Calculated properties

When Y3Au3Sb4 [I-43d] is calculated with r²SCAN, the largest shear thickness coupling k2 is 6.9 %, the largest clamped film e31f is 1.07 C/m² and the largest harvesting figure is 4.0 GPa.
We ran r²SCAN on CuAlSeS [Cc] and found that its largest shear thickness coupling k2 is 0.4 %, its largest clamped film e31f is 0.11 C/m² and its largest harvesting figure is 0.2 GPa.
When La3MnGaS7 [P6_3] is calculated with r2SCAN and HSE06, the largest shear thickness coupling k2 is 17.7 %, the largest clamped film e31f is 1.41 C/m² and the largest harvesting figure is 7.9 GPa.
We ran r²SCAN on MgBe2Se3 [Cc] and found that its largest shear thickness coupling k2 is 0.1 %, its largest clamped film e31f is 0.08 C/m² and its largest harvesting figure is 0.1 GPa.
We ran r2SCAN+U and HSE06 on ScTi2O5 [Cc] and found that its largest shear thickness coupling k2 is 0.8 %, its largest clamped film e31f is 0.41 C/m² and its largest harvesting figure is 0.8 GPa.
When TiRhSn [Cm] is calculated with r²SCAN, the largest shear thickness coupling k2 is 5.2 %, the largest clamped film e31f is 1.67 C/m² and the largest harvesting figure is 8.3 GPa.
We ran r2SCAN+rVV10 and r2SCAN on SrCaZnAs2 [Cmc2_1] and found that its largest shear thickness coupling k2 is 18.2 %, its largest clamped film e31f is 1.37 C/m² and its largest harvesting figure is 11.0 GPa.
When LaYSb2O8 [I-4] is calculated with r²SCAN, the largest shear thickness coupling k2 is 0.2 %, the largest clamped film e31f is 0.18 C/m² and the largest harvesting figure is 0.18 GPa.